Calculated properties

InAl$_{3}$P$_{4}$ (indium aluminum phosphide) (P$\bar{4}$3m), Ru$_\text{Al}$, chemically ordered alloy / HSE06 / nearest-neighbor Ru-P distance (charge state -2) 2.36 angstrom / off-centre displacement of the Ru atom at charge -2 0.01 angstrom